Simulation summary

| Crystal | Case | Theory | Remark | Result |
|---|---|---|---|---|
| amorphous Ti0.9Zr0.1O1.71N0.19 on SiGe | - | r2SCAN with hybrid band edges | a learned potential made the glass; this method failed its lab check | electron injection barrier 0.428 eV; hole injection barrier 2.77 eV |
| MoSTe/InSe heterobilayer | - | r2SCAN+rVV10 | - | interlayer binding energy 14.34 meV/Å²; van der Waals gap 3.736 Å; interfacial dipole step ΔV -0.089 eV |
| Rh(001) on top of SnO2-terminated BaSnO3(001) | - | r2SCAN+rVV10 | - | interlayer distance at the interface 2.07 Å |
| CoSi2/Si(001) contact with a half-occupied Co interface layer and As dopant atoms on interfacial Si sites | at a coverage of 1.69 × 10¹⁴ atoms cm⁻² | r²SCAN | a nearly equal site gives another shift; the contact is strongly strained; the reference site may not be converged; an idealized interface; this method failed its lab check | ΔE_seg (bulk Si → interface) -0.71 eV; impurity segregation energy (interface minus bulk CoSi2) -0.96 eV; energy to move the dopant from the silicon interior to the CoSi2 interior 0.26 eV |
| cubic ZnS(110)/cubic CuCl(110) interface | - | r2SCAN+rVV10 | - | work of separation 0.87 J m-2; minimum atom–atom separation across the interface 2.18 Å; interface dipole potential step -0.05 eV |
| amorphous SiO2/largely crystalline HfO2 with an oxide layer of 75% Ge and 25% Nb | - | r2SCAN with HSE06's opening | a learned potential made the glass | calculated electronic band gap of the slab model 4.479 eV |
| film of cubic HfB12(110) on monoclinic Mg3P2O8(011) | - | r2SCAN+rVV10 with HSE06 band edges | this method failed a lab check: a barrier's change between two metals on one substrate | φBn 2.93 eV; φBp 4.32 eV |
| trigonal Ag2F(01-11)/tetragonal CsN3(112) interface | - | r2SCAN+rVV10 | - | closest atomic contact across the interface 2.34 Å; interface dipole barrier 1.63 eV |
| hexagonal MnAs(10-10)/tetragonal Si3Ge(112) [diamond structure (110)] interface | - | r2SCAN+rVV10 | - | closest atomic contact across the interface 2.35 Å; interface dipole barrier 0.09 eV |
| Au(111) on top of NaTaO3(120) | - | r2SCAN+rVV10 | this method failed a lab check: a work of adhesion's change between two substrates | work of separation 0.43 J m-2; effective work of adhesion min(W_sep, 2γ_metal) 0.43 J m-2; Young–Dupré contact angle 130 degrees |
| Tc impurity in Ag at T = 550 K | - | r²SCAN | - | Gibbs energy of GB segregation -0.055 eV; ΔE_seg (deepest site) -0.057 eV; misfit volume ΔV -0.442 Å³ |
| orthorhombic FeSe2(010)/tetragonal K2PdCl4(001) interface | - | r2SCAN+rVV10 | - | work of separation 0.16 J m-2; closest atomic contact across the interface 3.19 Å; interface dipole barrier 0.91 eV |